DFT results

Task: estimate the PET-MAD-S 1.6 (machine-learned potential) result for BaTa2Se3S3 [Cm, No. 8].
Answer: bulk elastic modulus 39 GPa

Task: estimate the MACE-MPA-0 (machine-learned potential) result for Bi3SbO2S4 [Cm] (remark: doubtful: it relaxed to a cell whose proportions differ from the given one's by over 8%).
Answer: bulk elastic modulus 33 GPa

Q: What does DFT (PBEsol) give for Zr3Ir2RhGa3 [P-62m, No. 189]?
A: The bulk elastic modulus is 177 GPa.

Task: estimate the PET-MAD-S 1.6+D3(BJ) (machine-learned potential) result for ordered WS1.5Te0.25Se0.25 [Pm, No. 6].
Answer: bulk elastic modulus 60 GPa

Task: estimate the r2SCAN meta-GGA result for LaYO2Te [I4mm, No. 107].
Answer: bulk elastic modulus 78 GPa

When CaMoO4 (I41/a) is measured, the bulk modulus is 80 GPa.
Q: What does r2SCAN meta-GGA give for scheelite-type calcium molybdate [I4_1/a, No. 88]?
A: The bulk elastic modulus is 85 GPa.

Task: estimate the DFT (PBEsol) result for RbK2P [Fm-3m, No. 225].
Answer: bulk elastic modulus 17 GPa

Task: estimate the PET-MAD-S 1.6 (machine-learned potential) result for Sc8Te3Se5 [Imm2].
Answer: bulk elastic modulus 78 GPa

Q: What does DFT-LDA give for BaPd3Ga4 [P4/mmm, No. 123]?
A: The bulk elastic modulus is 95 GPa.

Task: estimate the DFT (PBEsol) result for Mo3W [Fm-3m].
Answer: bulk elastic modulus 290 GPa

Task: estimate the PET-OMat-S (machine-learned potential) result for TiNb2Ge6 [C222, No. 21].
Answer: bulk elastic modulus 131 GPa

Task: estimate the MACE-MPA-0 (machine-learned potential) result for RhPd4Ni4 [I4/mmm, No. 139].
Answer: bulk elastic modulus 183 GPa

Q: What does DFT (PBEsol) give for Hf5TaFe4 [P4/mmm]?
A: The bulk elastic modulus is 178 GPa.

Q: What does PET-OMat-S (machine-learned potential) give for Cd3SnPb2As3Sb3 [Cm, No. 8]?
A: The bulk elastic modulus is 34 GPa.

Task: estimate the PET-OMat-S (machine-learned potential) result for CrAu8 [I4/mmm].
Answer: bulk elastic modulus 126 GPa

Task: estimate the HSE06 hybrid DFT result for HgMoNiIr [I4/mmm, No. 139].
Answer: bulk elastic modulus 204 GPa

Task: estimate the r2SCAN meta-GGA result for La3AgAu [Cmcm, No. 63].
Answer: bulk elastic modulus 39 GPa

Task: estimate the DFT (PBEsol) result for ordered Sc0.25In0.25Al0.5N [C2/m, No. 12].
Answer: bulk elastic modulus 223 GPa

Task: estimate the r2SCAN meta-GGA result for AuCu5AgIn2 [Cm, No. 8].
Answer: bulk elastic modulus 124 GPa

Q: What does DFT (PBEsol) give for HfFe5 [F-43m, No. 216]?
A: The bulk elastic modulus is 189 GPa.

Task: estimate the r2SCAN meta-GGA result for Hf2Zr2NbN5 [Imm2].
Answer: bulk elastic modulus 277 GPa

Q: What does DFT (PBEsol) give for ordered In0.6Ga0.4As0.6Sb0.4 [Imm2, No. 44]?
A: The bulk elastic modulus is 53 GPa.

Q: What does EAM (force field) give for Fe2CoPt5Ni4 [P1]?
A: The bulk elastic modulus is 199 GPa.

Q: What does DFT (PBEsol) give for ordered Zr0.25Ti0.75NiGe [P-43m, No. 215]?
A: The bulk elastic modulus is 158 GPa.

Q: What does PET-MAD-S 1.6 (machine-learned potential) give for ordered Cd0.8Hg0.2S0.6Se0.4 [R3m, No. 160]?
A: The bulk elastic modulus is 54 GPa.

Q: What does SevenNet-0 (machine-learned potential) give for NbW3Co4Ge4 [Pm, No. 6]?
A: The bulk elastic modulus is 218 GPa.

Task: estimate the PET-OMAD-S (machine-learned potential) result for ordered TiRhAs0.25P0.75 [P-43m, No. 215].
Answer: bulk elastic modulus 170 GPa

Q: What does PET-MAD-S 1.6 (machine-learned potential) give for Cu3AgGe4P4S4 [R3m, No. 160]?
A: The bulk elastic modulus is 74 GPa.

Q: What does DFT (PBEsol) give for SrMgZnGe2 [I-4m2]?
A: The bulk elastic modulus is 55 GPa.

Task: estimate the PET-MAD-S 1.6 (machine-learned potential) result for ordered Fr2KI2.5Cl0.5 [P-3m1, No. 164].
Answer: bulk elastic modulus 10 GPa

Task: estimate the r2SCAN meta-GGA result for Na3FeSiCO7 [P21/m] (remark: not the ground state).
Answer: bulk elastic modulus 77 GPa

Q: What does DFT (PBEsol) give for Zr4InC2S [P-6m2]?
A: The bulk elastic modulus is 147 GPa.